GGA-PBEsol run on HfTaVC2 (R3m) (remark: without LO-TO splitting) finished: maximum zone-center phonon frequency (no LO-TO splitting) = 670 1/cm
GGA-PBE run on γ-MoC (P-6m2), at 10 GPa (remark: without LO-TO splitting) finished: maximum zone-center phonon frequency (no LO-TO splitting) = 618 1/cm